Computed values

PET-OMat-S (machine-learned potential) predicts that trigonal MgCd3Zn2Se6 in P3m1 has a ΔHf of -0.7 eV per atom. DFT-PBEsol gives monoclinic Cs2HgGeS4 in C2 a ΔHf of -0.8 eV per atom. MS-B86bl predicts that rhombohedral K2ZnGeCl6 in R3 has a ΔHf of -1.3 eV per atom. PET-OMat-S (machine-learned potential) predicts that Mo2Ta2C3 in C2/m has a ΔHf of -0.4 eV per atom. r2SCAN-L predicts that ScRhAu2 in I4/mmm has a ΔHf of -0.6 eV per atom. DFT-HSE06 predicts that tetragonal Au2PdIn in I4/mmm (remark: doubtful: it includes the strain energy of another functional's geometry) has a ΔHf of -0.4 eV per atom. DFT-PBEsol gives double perovskite Ba2ScTaO6 a ΔHf of -3.3 eV per atom. TPSS gives cubic MnZrF6 in Fm-3m a ΔHf of -3.3 eV per atom. DFT-r2SCAN gives monoclinic Pt2Pd2CoNi3 in C2/m a ΔHf of -0.1 eV per atom. SevenNet-0 (machine-learned potential) predicts that Al4BSb5 in R3m has a ΔHf of 0.0 eV per atom. DFT-PBEsol predicts that monoclinic Co3Ag2Cu in C2/m has a ΔHf of 0.3 eV per atom. mBEEF predicts that orthorhombic GaAl2P2Sb in Imm2 has a ΔHf of -0.5 eV per atom. DFT (LDA) predicts that monoclinic RbKPb2S3 in Cm has a ΔHf of -0.8 eV per atom. In experiments on TlCl (Pm-3m), the formation enthalpy is -204.1 kJ/mol (298 K). DFT (LDA) predicts that TlCl in Cmcm (remark: doubtful: it includes the strain energy of another functional's geometry) has a ΔHf of -1.0 eV per atom. AM05 predicts that SrMgPdZn in R3m has a ΔHf of -0.4 eV per atom. mBEEF predicts that tetragonal LaY2O4I in P4/mmm has a ΔHf of -3.5 eV per atom.